Calculated properties

aqueous [Hg(C3H4N2)2(H2O)2]²⁺, seesaw, singlet, ligand bound by 2 ring N, protonated at ring N ×2; ligand, in any protonation state: pyrazole; B3LYP-D4/C-PCM with 12 explicit outer waters; mean bond length from Hg to the ligand's ring N: 2.077 Å; mean bond length from Hg to water: 2.599 Å; number of hydrogen bonds donated to the outer waters: 6; number of hydrogen bonds accepted from the outer waters: 2